Simulation summary

Within rev-vdW-DF2, gray As [R-3m] is found to have a net spin moment of 0.00 μ_B/atom.
LiMgAlH6 [P321] was studied in r2SCAN, where its heat of formation equals -0.25 eV/atom. As measured, LiMgAlH6 (P321) has a formation enthalpy of -186.4 kJ/mol.
GaLaTe2 [R-3m, #166] was studied in HSE06, where its calculated minimum direct band gap equals 1.80 eV.
The (332) face of Co2B [I4/mcm, #140] was studied in r2SCAN, where its workfunction equals 4.90 eV.